DFT results

## pristine C54 TiSi2(001), surface Ti atom (bonded to 8 Si, and to O of the adsorbate; level with the adsorbate-free surface's top heavy atom) beside intact adsorbed H2O, surface concentration Γ = 0.64 nm⁻²
r²SCAN+rVV10 results
remark: the thin slab distorts; the surface is metastable, as it has a lower form
Ti-Si bond length (min): 2.56 Å
longest Ti–Si bond: 2.91 Å
titanium–oxygen bond distance to the adsorbate: 2.20 Å